Simulation summary

PET-MAD-S 1.6+D3(BJ) (machine-learned potential) run on KNbO3 (Pm-3m) (remark: without LO-TO splitting) finished: highest zone-center phonon = 454 cm-1 [lab value: highest zone-centre phonon 815 cm⁻¹ (cubic, 1180 K, LO3 mode, IR reflectance)]
MACE-MPA-0 (machine-learned potential) run on rhombohedral InScC3N6 (R3c) (remark: without LO-TO splitting) finished: highest zone-center phonon = 2295 cm-1
PBEsol run on tetragonal Zn3S2Se (I-4m2), -1.5% biaxial strain in the (001) plane (remark: without LO-TO splitting) finished: highest zone-center phonon = 329 cm-1
PBEsol run on YInN2 (P-3m1), on the lattice of YScN2 (remark: without LO-TO splitting) finished: highest zone-center phonon = 614 cm-1